| compound | symmetry | case | functional | remark | result |
|---|---|---|---|---|---|
| LiCuAl2Se2S2 | C2 | (1,1) superlattice | GGA-PBEsol | - | calculated electronic band gap 2.01 eV |
| Nb2CrIr | P4/mmm | - | r²SCAN | - | mean density of states in a window of roughly ±0.4 eV centred on EF 0.692 states/eV per atom |
| Lu4Sb2BiAs | R-3m | (1,1) superlattice | r²SCAN | - | cell volume per atom 27.1 Å³ per atom |
| ScNbC2 | P63/mmc | - | PET-OMat-S (machine-learned potential) | - | heat of formation -0.47 eV/atom |
| ZrTiPt2Si4 | C2/m | (2,2) superlattice | GGA-PBEsol | - | calculated electronic band gap 0.00 eV |
| ordered Sc0.5In0.5N | Pmn21 | (2,2) superlattice | GGA-PBEsol | - | calculated electronic band gap 1.52 eV |
| CrFeNi8 | P4/n | 2 + 2 superlattice | GGA-PBEsol | doubtful | mean density of states in a window of roughly ±0.4 eV centred on EF 1.426 states/eV per atom; near-EF spin polarization -18.80 %; largest local magnetic moment (spin contribution) 2.570 μB |
| SrCaMg2Cu4 | P4/mmm | (1,1) superlattice | GGA-PBEsol | - | mean density of states in a window of roughly ±0.4 eV centred on EF 0.437 states/eV per atom |
| LaZr2Si | Cmcm | - | r²SCAN | - | calculated electronic band gap 0.00 eV |
| Zn2VSe2S2 | C2 | (1,1) superlattice | r²SCAN | - | magnetic moment per atom 0.14 μB per atom |
| ScTiAu2 | Pmm2 | (1,1) superlattice | GGA-PBEsol | - | magnetic moment per atom 0.12 μB per atom |
| Ag2AlGaO4 | P-3m1 | (3,3) superlattice | MACE-MPA-0 (machine-learned potential) | - | Voigt–Reuss–Hill shear modulus 61.24 GPa; polycrystalline Young's modulus (Hill) 161.3 GPa; Hill-averaged Poisson ratio 0.317 |
| TaIr5 | Cmmm | - | r2SCAN-L | - | mean density of states in a window of roughly ±0.4 eV centred on EF 0.660 states/eV per atom |
| CoFeAl4 | P4/mmm | - | HSE06 | - | mean density of states in a window of roughly ±0.4 eV centred on EF 0.072 states/eV per atom; near-EF spin polarization 99.06 %; largest local magnetic moment (spin contribution) 1.226 μB |
| TaMo2 | Fd-3m | - | GGA-PBEsol | - | lattice parameter along the a axis 7.362 Å; mass per unit volume 12.41 g/cm^3; mean NN distance 2.753 Å; average nearest-neighbor distance around Mo (CN = 6) 2.603 Å |
| Cu2SnSTe2 | Imm2 | - | GGA-PBEsol | - | cell volume per atom 25.0 Å³ per atom |
| Cr4CoRh | F-43m | (1,1) superlattice | PET-OMat-S (machine-learned potential) | - | θD from elastic constants 490.0 K |
| MgAl2Se2S2 | C2 | (1,1) superlattice | GGA-PBEsol | - | heat of formation -1.07 eV/atom |
| Mg4CoCu3 | P4/mmm | - | HSE06 | doubtful: it includes the strain energy of another functional's geometry | heat of formation -0.07 eV/atom |
| In2Se2TeS | Cm | (1,1) superlattice | PET-MAD-S 1.6 (machine-learned potential) | - | heat of formation -0.47 eV/atom |
| TiMoCN | P-3m1 | - | r²SCAN | - | mean density of states in a window of roughly ±0.4 eV centred on EF 0.435 states/eV per atom; near-EF spin polarization 7.77 %; largest local magnetic moment (spin contribution) 0.586 μB |
| BaHgO2 | R-3m | - | mBEEF | doubtful: it includes the strain energy of another functional's geometry | heat of formation -1.89 eV/atom |
| LuHBr2 | P63/mmc | - | PET-OMAD-S+D3(BJ) (machine-learned potential) | - | cell volume per atom 19.3 Å³ per atom |
| Sc2Pt2Pd2ZnCd | P-4m2 | (1,1) superlattice | MACE-MPA-0 (machine-learned potential) | - | Voigt–Reuss–Hill shear modulus 50.39 GPa; polycrystalline Young's modulus (Hill) 134.3 GPa; Hill-averaged Poisson ratio 0.333; longitudinal sound speed in the polycrystalline material 4.326 km s⁻¹; transverse wave speed cT in a polycrystalline solid 2.166 km s⁻¹; θD from elastic constants 282.3 K |